First-principles data

MgSnS2, sheet, +1% uniaxial strain along the shortest lattice vector by DFT-LDA (remark: doubtful) -> electron affinity 4.73 eV
Sn3V2O8, sheet, biaxially strained in plane by +1.2% by revPBE -> electron affinity 3.05 eV
Mo2S3Se, sheet, biaxially strained in plane by +0.5% by DFT (PBE) (remark: doubtful) -> electron affinity 4.48 eV
CaH2O2, sheet, on the lattice of CdH2O2 by DFT (PBEsol) -> electron affinity 1.10 eV
SnSSe, sheet by DFT (PBEsol) (remark: doubtful) -> electron affinity 5.38 eV
GeTe, sheet, -1% biaxial strain in its plane by PBE+SOC -> electron affinity 3.41 eV
GaGe2SbS5, sheet, on the lattice of ScGe2SbS5 by DFT (PBEsol) (remark: doubtful) -> electron affinity 4.73 eV
HfSTe, sheet, biaxially strained in plane by -0.5% by HSE06 hybrid DFT (remark: doubtful) -> electron affinity 4.59 eV
H2ZnO2, sheet, biaxially strained in plane by +0.5% by DFT (PBEsol) -> electron affinity 1.53 eV
Bi5SbS9, sheet, +3% biaxial strain in its plane by DFT (PBEsol) -> electron affinity 5.62 eV
SbNbC2, sheet, in-plane uniaxial ε = +1.2%, ⊥ shortest lattice translation by PBE+SOC (remark: doubtful) -> electron affinity 5.04 eV
gallium monoselenide, sheet, constrained to the GaTe lattice by HSE06 hybrid DFT -> electron affinity 4.34 eV